Computed values

At the r²SCAN+SOC level, the (100) surface of Pb2HgS3 (C2/m) (18.0 Å film) shows an electron affinity of 3.98 eV.
According to r²SCAN+rVV10, W-site Ta in rubidium sodium tungsten oxide (Rb3NaW2O8) (P-3m1) (1 of 6 replaced) has a substitution energy of 1.42 eV.
At the SCAN+rVV10 level, a neutral O vacancy in H4FeO2Br2 (C2/m) (36-atom cell, from the pure elements) (remark: doubtful: it includes the strain energy of another functional's geometry) shows a formation energy of 3.80 eV.
According to GGA-PBEsol, a neutral Sr vacancy (site 2 of 2) in Sr3Al2SnO9 (P-3m1) (45-atom cell, from the pure elements) has a formation energy of 9.19 eV.
According to r2SCAN meta-GGA, the (100) surface of Co3B (Pnma) (10.2 Å film) has a net magnetic moment of 1.13 μB/atom.
At the GGA-PBEsol level, a neutral Al antisite on the Cr site in manganese chromium aluminum selenide (Mn2Cr3AlSe8) (R-3m) (28-atom host supercell, chemical potentials taken from the elemental phases) shows a formation energy of -0.98 eV.
According to DFT-LDA, intermetallic Sc6AlSn (P4/mmm) has a density of states within about 0.4 eV of the Fermi level of 1.453 states/eV per atom.
At the DFT-LDA level, a (110) film of molybdenum phosphide (film thickness ~8 Å) shows a work function of 4.73 eV.
At the PET-OMat-S (machine-learned potential) level, Mg2La3Cd (Amm2) shows a formation energy of -0.11 eV/atom.
At the HISS level, the (001) facet of intermetallic MoRh2 (Pnma) (12.3 Å thick) shows a density of states within about 0.2 eV of the Fermi level of 0.459 states/eV per atom.
At the r²SCAN+D3(BJ)-ATM level, a sheet of titanium tin platinum selenide (TiSn2Pt2Se10) shows a theoretical widest gap near the Fermi level of 0.475 eV and a theoretical gap between filled and empty levels of 0.475 eV.
In experiments on USi2 (phase not stated), the work function is 3 eV (thermionic emission). According to DFT-LDA, the (11-20) facet of β-uranium disilicide (P6/mmm) (10.0 Å thick) has a work function of 4.01 eV.
According to r²SCAN+rVV10, Sb-site As in Y4SiSb2 (I-42d) (1 of 8 replaced) has a density of states within about 0.4 eV of the Fermi level of 0.760 states/eV per atom.
At the r2SCAN meta-GGA level, SnGeSi7C3 (Cm) shows a formation energy of 0.38 eV/atom.
At the r²SCAN+D3(BJ) level, Al substituting for V in 1T-VSe2 (P-3m1) (1 in 9) shows a substitution energy of 0.63 eV.
According to r2SCAN meta-GGA, a neutral vacant Na site in sodium zinc phosphide (NaZnP) (P63/mmc) (24-atom host supercell, chemical potentials taken from the elemental phases) (remark: doubtful) has a formation energy of 2.09 eV.
According to WC, a neutral native Ga interstitial in intermetallic BaAuZn2Ga (I4mm) (supercell of 25 atoms) has a density of states within about 0.4 eV of the Fermi level of 0.436 states/eV per atom.
According to r2SCAN meta-GGA, Ac2O2BrCl (P4mm) has a static dielectric constant of 13.3.
According to PBEsol+D3, a neutral H interstitial in Al2Se3 (P3m1) (45-atom cell, Se-rich) (remark: doubtful: it includes the strain energy of another functional's geometry) has a formation energy of 1.09 eV.
At the HSE12 level, the (11-20) facet of intermetallic FeCo4Ni (P3m1) (7.4 Å thick) (remark: doubtful: the run may have ended in a false, metastable or unconverged electronic or spin state) shows a largest spin moment on one atom of 3.406 μB.
At the PET-MAD-S 1.6 (machine-learned potential) level, the (11-20) facet of sodium actinium telluride (NaAcTe2) (R-3m) (9.4 Å thick) shows a surface energy of 0.59 J/m2.
According to HSE12, the (100) surface of BaAu2 (I41/amd) (8.9 Å film) has a work function of 2.99 eV.
According to r2SCAN meta-GGA, a neutral vacant Cd site (site 3 of 4) in lead cadmium sulfide (PbCd7S8) (Amm2) (supercell of 32 atoms) (remark: doubtful) has a net spin moment of the cell of 0.111 μB and a largest spin moment on one atom of 0.022 μB.
According to r2SCAN meta-GGA, the (100) facet of magnesium lanthanum rhodium germanide (MgLaRhGe2) (I-4m2) (6.2 Å thick) has a work function of 3.67 eV.
At the TM level, a neutral vacant F site in HCuOF (P21/c) (supercell of 32 atoms) shows a net spin moment of the cell of 1 μB and a largest spin moment on one atom of 0.672 μB.
At the PET-OMAD-S (machine-learned potential) level, Si-site Re in C40 chromium disilicide (P6222) (1 of 18 replaced) shows a substitution energy of 2.37 eV.
At the GGA-PBEsol level, Al2InGa5As7Sb (Pm) shows an energy of mixing from In3Ga5As7Sb and Al3Ga5As7Sb in the Pm structure of 4.074 meV/atom.
According to HSE06 hybrid DFT, O-site Br (4-fold site) in perovskite lanthanum titanium trioxide (Pnma) (1 of 24 replaced) (remark: doubtful: the cell isn't fully relaxed) has a density of states within about 0.4 eV of the Fermi level of 0.219 states/eV per atom.
At the MACE-MPA-0 (machine-learned potential) level, strontium rhodium oxide (SrRh2O6) (P-31m) shows a volume of 14.4 Å³/atom.
At the r2SCAN meta-GGA level, the (110) facet of intermetallic Au4Al3 (I4/mmm) (7.3 Å thick) shows a surface energy of 0.68 J/m2.
According to PBEsol+U+SOC, the (100) facet of melilite-type Be2Pr2GeO7 (3.8 Å thick) (remark: not the ground state) has an electron affinity of 1.97 eV.
At the SevenNet-l3i5+D3(BJ) (machine-learned potential) level, MgB2F8 (C2/m) shows a bulk modulus of 24 GPa.